DFT results

Formula; Symmetry; System; Functional; Remark; Result
Al2Pt; Fm-3m; freestanding 1.67 nm (100) film, 11 atomic layers thick, Al-terminated top and bottom, current in the [011] direction at 300 K, site-projected within atomic spheres; r²SCAN; -; "fraction of the ballistic conductance carried by layer 1 from the top (Al) 5.5 %; fraction of the ballistic conductance carried by layer 2 from the top (Pt) 12.0 %; fraction of the ballistic conductance carried by layer 3 from the top (Al) 5.0 %; fraction of the ballistic conductance carried by layer 4 from the top (Pt) 13.9 %; fraction of the ballistic conductance carried by layer 5 from the top (Al) 5.9 %; fraction of the ballistic conductance carried by layer 6 from the top (Pt) 15.4 %"
WSi2; I4/mmm; free-standing 4.09 nm thick (110) film, 18 atomic layers, 300 K, current along [1-1-1], by projection on atomic spheres; r²SCAN; -; "layer-resolved ballistic conductance fraction (layer 1 from the top, mixed W–Si plane) 19.8 %; layer-resolved ballistic conductance fraction (layer 2 from the top, mixed W–Si plane) 5.6 %; layer-resolved ballistic conductance fraction (layer 3 from the top, mixed W–Si plane) 4.5 %; layer-resolved ballistic conductance fraction (layer 4 from the top, mixed W–Si plane) 3.7 %; layer-resolved ballistic conductance fraction (layer 5 from the top, mixed W–Si plane) 3.1 %; layer-resolved ballistic conductance fraction (layer 6 from the top, mixed W–Si plane) 3.0 %"
NbP; I4_1md; freestanding 1.09 nm (112) film, thickness: 10 atomic layers, non-equivalent faces, top termination: Nb, top-side adsorbate: N (ordered, 3.4 atoms/nm²), T = 300 K, J ∥ [1-10], projection: atomic spheres; r²SCAN; "magnetic here, unlike the bulk, perhaps spuriously; functionals differ widely on its moments"; "fraction of the ballistic conductance carried by layer 6 from the top (P) 0.7 %; fraction of the ballistic conductance carried by layer 7 from the top (Nb) 10.8 %; fraction of the ballistic conductance carried by layer 8 from the top (P) 0.8 %; fraction of the ballistic conductance carried by layer 9 from the top (Nb) 35.1 %; fraction of the ballistic conductance carried by layer 10 from the top (P) 2.1 %"
WC; P-6m2; freestanding 3.06 nm (11-20) film, 21-layer slab at 300 K, current in the [0001] direction, from site projections within atomic spheres; r²SCAN; "magnetic here, unlike the bulk, perhaps spuriously; functionals differ widely on its moments"; "layer-resolved ballistic conductance fraction (layer 7 from the top, mixed W–C plane) 2.6 %; layer-resolved ballistic conductance fraction (layer 8 from the top, mixed W–C plane) 2.9 %; layer-resolved ballistic conductance fraction (layer 9 from the top, mixed W–C plane) 3.1 %; layer-resolved ballistic conductance fraction (layer 10 from the top, mixed W–C plane) 3.4 %; layer-resolved ballistic conductance fraction (layer 11 from the top, mixed W–C plane) 3.3 %"
AlMo3; Pm-3n; suspended 0.74 nm diameter [111]-oriented nanowire, 24 atoms per unit cell, composition Al6Mo18, T = 300 K, transport along the wire axis, projected onto atomic spheres; r²SCAN; "magnetic here, unlike the bulk, perhaps spuriously; functionals differ widely on its moments; another spin state competes; another spin state is nearly tied, and may conduct very differently"; fraction of the ballistic conductance carried by undercoordinated atoms 89.0 %
Al3Os2; I4/mmm; freestanding 1.27 nm (101) film, atomic layers: 21, termination: Al on both faces, as-cut spacing to next Al layer: 0.59 Å, temperature: 300 K, transport direction: [010], projection: atomic spheres; r²SCAN; "magnetic here, unlike the bulk, perhaps spuriously; functionals differ widely on its moments"; "fraction of the ballistic conductance carried by layer 13 from the top (Os) 10.3 %; fraction of the ballistic conductance carried by layer 14 from the top (Os) 11.1 %; fraction of the ballistic conductance carried by layer 15 from the top (Al) 1.2 %; fraction of the ballistic conductance carried by layer 16 from the top (Al) 0.5 %; fraction of the ballistic conductance carried by layer 17 from the top (Al) 0.9 %; fraction of the ballistic conductance carried by layer 18 from the top (Os) 7.9 %"
TaN; P-6m2; freestanding 1.3 nm (0001) film, 9 atomic layers, Ta-terminated on both sides, ordered H adlayer of 6.7 atoms/nm² on the top surface, T = 300 K, transport along [11-20], projected onto atomic spheres; r²SCAN; a slightly lower magnetic state may exist; "fraction of the ballistic conductance carried by layer 6 from the top (N) 0.2 %; fraction of the ballistic conductance carried by layer 7 from the top (Ta) 7.0 %; fraction of the ballistic conductance carried by layer 8 from the top (N) 3.3 %; fraction of the ballistic conductance carried by layer 9 from the top (Ta) 75.8 %"
AlNb3; Pm-3n; suspended 0.92 nm diameter [110]-oriented nanowire, 28 atoms per unit cell, composition Al7Nb21, T = 300 K, transport along the wire axis, projected onto atomic spheres; r²SCAN; "magnetic here, unlike the bulk, perhaps spuriously; functionals differ widely on its moments"; fraction of the ballistic conductance carried by undercoordinated atoms 89.0 %
TiN; Fm-3m; suspended 1.26 nm diameter [111]-oriented nanowire, 96 atoms per unit cell, composition Ti48N48, T = 300 K, transport along the wire axis, projected onto atomic spheres; r²SCAN; magnetic here, unlike the bulk, perhaps spuriously; fraction of the ballistic conductance carried by undercoordinated atoms 57.0 %
Co; P6_3/mmc; freestanding 1.19 nm (0001) film, slab of 6 atomic layers, ordered N adlayer (9.6 atoms/nm²) on the top surface, 300 K, transport along [11-20], projected onto atomic spheres; PBEsol; -; fraction of the ballistic conductance carried by layer 6 from the top 17.3 %
AlOs; Pm-3m; freestanding 4.03 nm (110) film, 19-layer slab at 300 K, current in the [001] direction, from site projections within atomic spheres; r²SCAN; -; layer-resolved ballistic conductance fraction (layer 19 from the top, mixed Al–Os plane) 6.5 %
CoSi; P2_13; freestanding 1.75 nm (100) film, 32 atomic planes, top and bottom Co/Si-terminated and truncated 0.87 Å above the next Co/Si plane, ordered N adatoms on the top face at a coverage of 5.2 nm⁻², 300 K, in-plane transport along the better-conducting <100> axis, site-projected within atomic spheres; r²SCAN; "magnetic here, unlike the bulk, perhaps spuriously; functionals differ widely on its moments"; "fraction of the ballistic conductance carried by layer 18 from the top (Si) 0.2 %; fraction of the ballistic conductance carried by layer 19 from the top (Si) 0.2 %; fraction of the ballistic conductance carried by layer 20 from the top (Co) 3.0 %; fraction of the ballistic conductance carried by layer 21 from the top (Co) 5.1 %; fraction of the ballistic conductance carried by layer 22 from the top (Si) 0.3 %; fraction of the ballistic conductance carried by layer 23 from the top (Si) 0.3 %"
Al3Ir; P63/mmc; free-standing 0.95 nm diameter [2-1-10] nanowire, 20 atoms per repeat, as Al15Ir5, 300 K, current along the wire, by projection on atomic spheres; r²SCAN; another spin state competes; fraction of the ballistic conductance carried by undercoordinated atoms 83.0 %
NbSi2; P6_222; freestanding 1.62 nm (10-10) film, atomic layers: 23, termination: Si on both faces, as-cut spacing to next Si layer: 0.66 Å, temperature: 300 K, transport direction: [1-210], projection: atomic spheres; r²SCAN; -; "fraction of the ballistic conductance carried by layer 7 from the top (Si) 1.0 %; fraction of the ballistic conductance carried by layer 8 from the top (Si) 0.8 %; fraction of the ballistic conductance carried by layer 9 from the top (Nb) 13.4 %; fraction of the ballistic conductance carried by layer 10 from the top (Si) 0.6 %; fraction of the ballistic conductance carried by layer 11 from the top (Si) 1.0 %; fraction of the ballistic conductance carried by layer 12 from the top (Nb) 8.8 %"
AlTi; P4/mmm; freestanding 2.95 nm (110) film, indices of the four-atom cell, 21 atomic layers, Al-terminated on both faces, 300 K, current along [1-10], projected onto atomic spheres; r²SCAN; "magnetic here, unlike the bulk, perhaps spuriously; functionals differ widely on its moments"; "fraction of the ballistic conductance carried by layer 1 from the top (Al) 0.9 %; fraction of the ballistic conductance carried by layer 2 from the top (Ti) 9.3 %; fraction of the ballistic conductance carried by layer 3 from the top (Al) 0.5 %; fraction of the ballistic conductance carried by layer 4 from the top (Ti) 7.1 %; fraction of the ballistic conductance carried by layer 5 from the top (Al) 0.5 %; fraction of the ballistic conductance carried by layer 6 from the top (Ti) 9.6 %"
NiSi; Pnma; freestanding 1.11 nm (001) film, 16 atomic layers, Si termination top and bottom, bulk-truncated d_12(Si–Ni) = 0.59 Å, ordered O adatoms (5.9 nm⁻²) on the top face only, 300 K, I ∥ [010], site-projected within atomic spheres; r²SCAN; -; "fraction of the ballistic conductance carried by layer 12 from the top (Si) 2.3 %; fraction of the ballistic conductance carried by layer 13 from the top (Si) 2.6 %; fraction of the ballistic conductance carried by layer 14 from the top (Ni) 10.7 %; fraction of the ballistic conductance carried by layer 15 from the top (Ni) 14.8 %; fraction of the ballistic conductance carried by layer 16 from the top (Si) 5.0 %"
Al3Pd2; P-3m1; freestanding 0.44 nm (10-10) film, 4 atomic layers thick, Al-terminated top and bottom, current in the [1-210] direction at 300 K, site-projected within atomic spheres; r²SCAN; very sensitive to the Fermi level; "fraction of the ballistic conductance carried by layer 1 from the top (Al) 14.6 %; layer-resolved ballistic conductance fraction (layer 2 from the top, mixed Al–Pd plane) 35.4 %"
Al3Pt2; P-3m1; freestanding 0.85 nm (01-12) film, 12-layer slab at 300 K, current in the [2-1-10] direction, from site projections within atomic spheres; r²SCAN; -; "fraction of the ballistic conductance carried by layer 1 from the top (Al) 2.1 %; layer-resolved ballistic conductance fraction (layer 2 from the top, mixed Al–Pt plane) 23.9 %; fraction of the ballistic conductance carried by layer 3 from the top (Al) 2.5 %; fraction of the ballistic conductance carried by layer 4 from the top (Al) 1.3 %; layer-resolved ballistic conductance fraction (layer 5 from the top, mixed Al–Pt plane) 18.6 %; fraction of the ballistic conductance carried by layer 6 from the top (Al) 1.6 %"
Al2Cu; I4/mcm; freestanding 0.99 nm (110) film, 9-layer slab, Al-terminated on both sides, outermost Al–Al interlayer spacing 1.35 Å before relaxation, ordered Cl adlayer on the top surface at 4.9 atoms/nm², transport along [001] at 300 K, projected onto atomic spheres; r²SCAN; -; "fraction of the ballistic conductance carried by layer 6 from the top (Al) 4.8 %; fraction of the ballistic conductance carried by layer 7 from the top (Cu) 28.5 %; fraction of the ballistic conductance carried by layer 8 from the top (Al) 4.4 %; fraction of the ballistic conductance carried by layer 9 from the top (Al) 10.8 %"
TiSi2; Fddd; freestanding 2.98 nm (001) film, lattice parameters a < b < c, film of 14 atomic layers with ordered nitrogen adsorption on the top side (5.1 atoms nm⁻²), conduction along [1-10] at 300 K, resolved by projection onto atom-centered spheres; r²SCAN; "magnetic here, unlike the bulk, perhaps spuriously; functionals differ widely on its moments"; "layer-resolved ballistic conductance fraction (layer 6 from the top, mixed Ti–Si plane) 7.2 %; layer-resolved ballistic conductance fraction (layer 7 from the top, mixed Ti–Si plane) 7.2 %; layer-resolved ballistic conductance fraction (layer 8 from the top, mixed Ti–Si plane) 7.1 %; layer-resolved ballistic conductance fraction (layer 9 from the top, mixed Ti–Si plane) 7.0 %; layer-resolved ballistic conductance fraction (layer 10 from the top, mixed Ti–Si plane) 6.3 %; layer-resolved ballistic conductance fraction (layer 11 from the top, mixed Ti–Si plane) 6.1 %"
Nb; Im-3m; free-standing 1.82 nm thick (111) film, 19 atomic layers, 300 K, current along [10-1], by projection on atomic spheres; r²SCAN; "magnetic here, unlike the bulk, perhaps spuriously; functionals differ widely on its moments"; "fraction of the ballistic conductance carried by layer 1 from the top 4.8 %; fraction of the ballistic conductance carried by layer 2 from the top 4.7 %; fraction of the ballistic conductance carried by layer 3 from the top 3.5 %; fraction of the ballistic conductance carried by layer 4 from the top 4.6 %; fraction of the ballistic conductance carried by layer 5 from the top 4.6 %; fraction of the ballistic conductance carried by layer 6 from the top 5.3 %"
AlRu; Pm-3m; freestanding 1.12 nm (111) film, 13 atomic layers, Al-terminated on both sides, ordered O adlayer of 6.5 atoms/nm² on the top surface, T = 300 K, transport along [10-1], projected onto atomic spheres; r²SCAN; -; "G_ads/G_total (ballistic, adsorbed O) 5.3 %; fraction of the ballistic conductance carried by layer 1 from the top (Al) 1.1 %; fraction of the ballistic conductance carried by layer 2 from the top (Ru) 17.2 %; fraction of the ballistic conductance carried by layer 3 from the top (Al) 0.7 %; fraction of the ballistic conductance carried by layer 4 from the top (Ru) 12.9 %; fraction of the ballistic conductance carried by layer 5 from the top (Al) 0.2 %"